| formula | system | functional | remark | excess specific resistance relative to the clean boundary [fΩ m²] | area-specific resistance [fΩ m²] | mean reflection coefficient for electrons [%] | conductance per area from the Landauer formula [×10¹⁵ S/m²] |
|---|---|---|---|---|---|---|---|
| Sn at the symmetric (10-12)[1-210] tilt GB in Ru (hcp) | substitutional (Ru replaced), solute loading 1.46 atoms per nm² | r2SCAN + Landauer transport | this method missed its lab check on pure metals' clean boundaries; may not be converged | 0.062 | 0.606 | 51.4 | 0.8473 |